At the r2SCAN ΔSCF on r2SCAN+rVV10 geometries level, a surface Ni atom (bonded to 6 Al and 4 Ni, and to Ti of the adsorbate; 0.1 Å below the adsorbate-free surface's top heavy atom) beside reacted TiI4 (split into I3Ti (on Ni) and I (on Al and Ni)) on bare, unpassivated (110) NiAl (coverage 1.08 per nm²) (remark: its lab check passed, but had no case like this; other products may be lower) shows a Ni 2p3/2 core-level binding energy (CLBE, Fermi-level reference, aligned to one measured peak) of 853.34 eV, a Ni 2p3/2 BE shift from the substrate signal of 0.47 eV, an initial-state contribution to the Ni 2p3/2 core-level shift relative to the substrate peak of 0.63 eV and a final-state relaxation term in BE(Ni 2p3/2) − BE(substrate Ni 2p3/2) of -0.16 eV. At the r2SCAN ΔSCF on r2SCAN+rVV10 geometries level, a surface Ni atom (bonded to 4 Si, and to C and Mo of the adsorbate; 0.1 Å above the adsorbate-free surface's top heavy atom) beside intact adsorbed Mo(CO)6 on clean NiSi(010) (Pnma setting, b the shortest axis) (coverage 0.89 per nm²) (remark: its lab check passed, but had no case like this; the thin slab distorts; the surface is metastable, as it has a lower form; its calibration, in a metal, may not carry over; at best metastable, as a reacted form is lower; a bond of the surface opens) shows a Ni 2p3/2 core-level binding energy (CLBE, Fermi-level reference, aligned to one measured peak) of 853.16 eV.